Calculated properties

Compound & Symmetry & expt. & Theory & Calculated bandgap energy [eV] \\
\hline
AsK4PZn & R3m, No. 160 & - & DFT-r2SCAN & 1.22 \\
Ca2N4SrW & Pmn2_1, No. 31 & - & r2SCANh & 3.67 \\
Xe & Fm-3m, No. 225 & Xe (solid): band gap 9.3 eV (at normal density) & HISS & 7.86 \\
C2N2 & Pbca & - & HSE06+D3 & 6.26 \\